Calculated properties

Au2Ga/indium arsenide (100) Schottky contact by r²SCAN → energy per unit interface area 0.46 J/m2
cubic tantalum carbide (100) grown on L12 VRh3 (110) by r²SCAN+rVV10 → W_sep 3.45 J/m2, shortest film–substrate distance 2.06 angstrom, work function difference (TaC minus VRh3) -0.63 eV
orthorhombic yttrium monosilicide (111) grown on monoclinic InGa3N4 (010) [wurtzite (11-20)] by r²SCAN+rVV10 (remark: this method failed a lab check: work of separation) → W_sep 1.86 J/m2
F-43m GaAs(110) on Fd-3m Ge(110), fit 2 by r²SCAN+rVV10 → W_sep 1.54 J/m2, shortest cross-interface distance d_min 2.45 angstrom, potential energy step across the interfacial dipole layer 0.03 eV
nickel (111)/calcium carbonate (10−14) by r²SCAN+rVV10 → interface distance d_int 2.20 angstrom
Er3Si5/β-Ga2O3 (001) Schottky contact by r²SCAN with HSE06 band edges (remark: this method failed its lab check; 4f levels left out) → n-SBH -0.11 eV, p-SBH 4.30 eV
bcc niobium (100) grown on cubic Nb3Al2C (100) by r²SCAN+rVV10 → W_sep 4.58 J/m2, shortest film–substrate distance 2.08 angstrom, work function difference (Nb minus Nb3Al2C) -0.41 eV
fcc platinum (110) grown on sulvanite-type copper tantalum telluride (110) by r²SCAN+rVV10 (remark: this method failed a lab check: work of separation) → W_sep 2.57 J/m2
Te in place of Ge or Si at the interface of Si0.5Ge0.5 on Ge(001), 1.55×10¹⁴ per cm² by HSE (remark: the alloy is an ordered stand-in) → E_seg (from bulk Ge) -0.19 eV, interfacial segregation energy relative to bulk Si0.5Ge0.5 0.07 eV, transfer energy from bulk Ge to bulk Si0.5Ge0.5 -0.26 eV
monoclinic Ni3Sn4 (001) grown on cubic gallium arsenide (100) by r²SCAN+rVV10 → shortest film–substrate distance 2.33 angstrom, dipole potential step across the interface -0.53 eV
tetragonal AlInAs2 (100) [zincblende (110)] on a tetragonal zinc tin arsenide (110) substrate by r²SCAN+rVV10 (remark: not checked against measurements) → valence band offset (AlInAs2 relative to ZnSnAs2) -0.31 eV, conduction band offset (AlInAs2 relative to ZnSnAs2) 0.55 eV
Nb3Rh/a-ZrO2 interface by r²SCAN with HSE06 band edges (remark: a learned potential made the glass; doubtful) → p-SBH 3.92 eV
tetragonal Ba4Sb2O (001) grown on monoclinic Ba2ZnO3 (001) by r²SCAN+rVV10 → W_sep 0.92 J/m2, shortest film–substrate distance 2.43 angstrom, dipole potential step across the interface 1.26 eV
Fm-3m CaO(100) on P63mc GaN(11-20) by r²SCAN+rVV10 → W_sep 0.88 J/m2, shortest cross-interface distance d_min 1.97 angstrom, potential energy step across the interfacial dipole layer -2.12 eV
PtSSe on Mo0.75W0.25Se2 by HSE06 with r²SCAN's spin-orbit shift → calculated band gap of Mo0.75W0.25Se2 1.776 eV, calculated band gap of PtSSe 2.111 eV
Mo0.5W0.5Te2 on MoSe2 by r²SCAN+rVV10 with HSE06 band edges (remark: this method failed a lab check: barrier for holes) → valence band offset (MoSe2 relative to Mo0.5W0.5Te2) -0.631 eV
tetragonal thulium oxyiodide (001) covered by monoclinic Nb6C5 (110) by r²SCAN+rVV10 with HSE06 band edges (remark: this method failed a lab check: a barrier's change between two metals on one substrate; 4f levels left out) → n-SBH 0.55 eV, p-SBH 3.46 eV
zirconium monosilicide/a-HfO2 interface by r²SCAN with HSE06 band edges (remark: a learned potential made the glass; doubtful) → p-SBH 4.188 eV
cubic titanium carbide (100) grown on cubic MgSe2 (100) by r²SCAN+rVV10 (remark: this method failed a lab check: work of separation) → W_sep 0.60 J/m2
orthorhombic Y4C5 (010) grown on tetragonal InGaSb2 (100) [zincblende (110)] by r²SCAN+rVV10 → shortest film–substrate distance 2.00 angstrom, dipole potential step across the interface -1.05 eV
a-SiO2/predominantly crystalline HfO2 with an oxide dipole layer of Nd by r²SCAN (remark: a learned potential made the glass) → ΔVth -0.508 V, added stack thickness Δt 2.702 angstrom, relative energy per cation (crystalline oxide = 0) -0.358 eV
cubic aluminum arsenide (100) on a cubic zinc selenide (100) substrate, fit 2 by r²SCAN+rVV10 with HSE06 band edges (remark: this method missed its lab check) → conduction band offset (AlAs relative to ZnSe) -0.24 eV
Sr0.5Pb0.5Zr0.75Ti0.25O3/BaZrxHf1−xO3 (x = 0.25) (substrate: BaZr0.25Hf0.75O3(001)) by a dielectric-dependent hybrid+SOC (remark: this method failed a lab check: barrier for electrons) → conduction band offset (BaZr0.25Hf0.75O3 relative to Sr0.5Pb0.5Zr0.75Ti0.25O3) 1.008 eV
F-43m GaP(100) on I41/amd TiO2(112) by r²SCAN+rVV10 with HSE06 band edges → valence band offset (GaP relative to TiO2) 2.57 eV, conduction band offset (GaP relative to TiO2) 1.19 eV
Pt7Cu on ZnTe(110) by r²SCAN with HSE06 band edges (remark: this method failed its lab check) → n-SBH 0.95 eV, p-SBH 1.01 eV
tetragonal copper indium diselenide (110) grown on tetragonal Ga2AsP (112) [zincblende (110)], fit 2 by r²SCAN+rVV10 → W_sep 1.43 J/m2, shortest cross-interface distance d_min 2.20 angstrom, potential energy step across the interfacial dipole layer 0.05 eV
Ba0.5Ca0.5Sn0.25Ti0.75O3/BaTiO3 on BaTiO3(001) by a dielectric-dependent hybrid+SOC → valence band offset (Ba0.5Ca0.5Sn0.25Ti0.75O3 relative to BaTiO3) -0.371 eV, calculated band gap of Ba0.5Ca0.5Sn0.25Ti0.75O3 3.654 eV, calculated band gap of BaTiO3 3.187 eV
Cmc21 Cs2S3(110) on P21/c Ba3P14(011) by r²SCAN+rVV10 with HSE06 band edges → valence band offset (Cs2S3 relative to Ba3P14) 0.50 eV, conduction band offset (Cs2S3 relative to Ba3P14) 0.49 eV
crystalline NbZrN2 on amorphous HfO2 by r²SCAN with HSE06 band edges (remark: a learned potential made the glass; doubtful) → p-SBH 4.46 eV
KTaxNb1−xO3 (x = 0.75)/lead titanate (substrate: SrTiO3(001)) by a dielectric-dependent hybrid+SOC (remark: this method failed a lab check: barrier for electrons) → conduction band offset (PbTiO3 relative to KTa0.75Nb0.25O3) 0.116 eV
Cmce BaSiN2(010) on Fm-3m SrO(100) by r²SCAN+rVV10 → W_sep 0.57 J/m2, shortest film–substrate distance 2.77 angstrom, dipole potential step across the interface -0.81 eV
lanthanum indate/BiGaxIn1−xO3 (x = 0.25) (substrate: BiGa0.25In0.75O3(001)) by a dielectric-dependent hybrid+SOC (remark: this method failed a lab check: barrier for electrons) → conduction band offset (BiGa0.25In0.75O3 relative to LaInO3) -0.776 eV